Computed values

Sn15SiO32 (space group Fmmm) was studied in r2SCANh, where its magnetization M equals 0.00 μ_B/atom.
Within HSEsol, ordered HgBeTe₁.₉₃₇₅S₀.₀₆₂₅ (space group C2, no. 5) is found to have a magnetization M of 0.00 μ_B/atom.
Within r2SCAN+U, Cu₅Na₂Si₄O₁₄ (space group P1̄, no. 2) is found to have a magnetization M of 0.00 μ_B/atom.
NbTi₂O₆ (space group P4₂/mnm, no. 136) was studied in PBE0, where its magnetization M equals 0.00 μ_B/atom.
Within r2SCAN, Nb2VB6 (space group P6/mmm) is found to have a magnetization M of 0.00 μ_B/atom.
CNSOF₅ (space group Pnma, no. 62) was studied in r2SCAN+rVV10, where its magnetization M equals 0.00 μ_B/atom.
Y4SnS2 (space group Cmcm) was studied in r2SCAN, where its magnetization M equals 0.00 μ_B/atom.
FeRhSb6 (space group C2/m) was studied in r2SCAN+rVV10, where its magnetization M equals 0.00 μ_B/atom.
Within r2SCAN+rVV10, In₂CuAsTe₂ (space group I4̄m2, no. 119) is found to have a magnetization M of 0.00 μ_B/atom.
Within r2SCAN, MnReHf (space group Amm2, no. 38) is found to have a magnetization M of 0.00 μ_B/atom.
Pt₈Co (space group I4/mmm, no. 139) was studied in r2SCAN, where its magnetization M equals 0.51 μ_B/atom.
IrSr₃ (space group P3̄1m, no. 162) was studied in r2SCAN+rVV10, where its magnetization M equals 0.00 μ_B/atom.
BaAs₃ (space group C2/m, no. 12) was studied in r2SCAN, where its magnetization M equals 0.00 μ_B/atom.
Hf₄BN₃ (space group R3̄m, no. 166) was studied in r2SCAN+rVV10, where its magnetization M equals 0.00 μ_B/atom.
Within PBEsol, Mn3InN (space group Pm-3m) is found to have a magnetization M of 0.00 μ_B/atom. Experiment gives it a saturation moment per atom of 0.618 μB (perovskite, ferromagnetic, per Mn atom).
NbTe₅ (space group Cmcm, no. 63) was studied in r2SCAN+D4, where its magnetization M equals 0.00 μ_B/atom.